First-principles data

1. Zn on Hf's site near the interface of amorphous HfO2 on amorphous InGaZn4O7, 2.5 Å into the amorphous HfO2 from interface 1, at a site bonded to 7 O: HISS (remark: one site in one model; a metastable level in HSE06; involves a charge at which the stack's own anions bond to each other; not converged with the cell's size; the same calculation in HSE06 missed its lab check) (+2/+1) charge transition level above the VBM of amorphous InGaZn4O7 2.74 eV
2. C on O's site with added H near the interface of amorphous Al2O3 on amorphous InGaZn4O7, 0.3 Å into the amorphous Al2O3 from interface 1: hybrid DFT (HSE06) (remark: one site in one model; one charge is only metastable; includes a wider rearrangement of the stack; this method missed its lab check) (+3/+2) charge transition level above the VBM of amorphous InGaZn4O7 3.26 eV